First-principles data

Calcium substituting for germanium in rutile GeO2 was studied in r2SCAN, where its Bader charge of the Ca atom (defect charge -2) equals 1.55 e.